a Si vacancy with added 3 H near the interface of amorphous SiO2 on amorphous InGaZnO4, 1.8 Å into the amorphous SiO2 from interface 1 by HSE06 (remark: one site in one model; includes a wider rearrangement of the stack; not checked against measurements) -> interstitial-H binding energy (positive if bound) relative to 3 separate H_i 4.1 Å into amorphous SiO$_2$, Fermi energy at the a-InGaZnO$_4$ VBM -0.39 eV, BE (positive if bound) vs. 3 separate interstitial H 4.1 Å into a-SiO$_2$, E$_F$ at the a-InGaZnO$_4$ gap centre 2.66 eV